Within MS-PBEl, BaBiPO6 (P312, trigonal) (remark: doubtful) is found to have a direction-averaged hole mass mh (harmonic mean) of 5.466 m0. Within DFT-PBEsol, CsKCaH4 (I4mm, tetragonal) is found to have a direction-averaged hole mass mh (harmonic mean) of 1.097 m0, a G_Hill of 11.88 GPa, an E_Hill of 29.26 GPa, an elastic modulus C11 of 41.86 GPa and an elastic modulus C12 of 8.04 GPa. LiTlS (P3m1, trigonal) was studied in mBJ, where its direction-averaged hole mass mh (harmonic mean) equals 0.638 m0. Within HLE17, Ta2Nb2Co4Si3Ge (I-42m, tetragonal) (remark: doubtful) is found to have a direction-averaged hole mass mh (harmonic mean) of 0.549 m0. NaCd2AlS4 (I-42m) was studied in AK13, where its direction-averaged hole mass mh (harmonic mean) equals 1.137 m0. Within GLLB-SC, CaPbSe2 (R-3m, rhombohedral) is found to have a direction-averaged hole mass mh (harmonic mean) of 0.357 m0. AcScSeO6 (P312, trigonal) was studied in DFT-PBEsol, where its direction-averaged hole mass mh (harmonic mean) equals 1.352 m0, its G_Hill equals 53.18 GPa, its E_Hill equals 140.8 GPa, its elastic modulus C11 equals 235.7 GPa and its elastic modulus C12 equals 120.7 GPa. Sn3Si6C (Cm, monoclinic) was studied in hybrid DFT (HSE06), where its direction-averaged hole mass mh (harmonic mean) equals 0.186 m0. BaNa2HfSe3S (Cm, monoclinic) was studied in BEEF-vdW, where its direction-averaged hole mass mh (harmonic mean) equals 1.023 m0. Within DFT-PBEsol, LaTeF (P4/nmm, tetragonal) is found to have a direction-averaged hole mass mh (harmonic mean) of 0.379 m0, a G_Hill of 38.37 GPa, an E_Hill of 98.51 GPa, a structural energy difference relative to the P63/mmc form of 25.07 meV per atom and a Poisson's ratio (Voigt–Reuss–Hill average) of 0.284. Within DFT-PBEsol, AgPbInS3 (Cm, monoclinic) (remark: doubtful) is found to have a direction-averaged hole mass mh (harmonic mean) of 1.225 m0. Within DFT (LDA), In2Ga2AlN5 (R3m, rhombohedral) is found to have a direction-averaged hole mass mh (harmonic mean) of 0.319 m0. Within BEEF-vdW, Ca3PbO5 (P-43m) is found to have a direction-averaged hole mass mh (harmonic mean) of 1.880 m0. Within r2SCAN+D3(BJ), CaThF6 (Fm-3m, cubic) (remark: doubtful) is found to have a direction-averaged hole mass mh (harmonic mean) of 1.982 m0. Within DFT (LDA), rock-salt CsF (Fm-3m) (+0.8% uniaxial strain along [001]) (remark: doubtful) is found to have a direction-averaged hole mass mh (harmonic mean) of 1.878 m0. Within TASK, LiCuIn2Te2Se2 (Fmm2, orthorhombic) is found to have a direction-averaged hole mass mh (harmonic mean) of 0.470 m0.